First-principles data

When non-crystalline Si32.5Sr11.4O15.1N40.9 is calculated with r2SCAN (remark: a learned potential made the glass), the static dielectric constant is 9.71.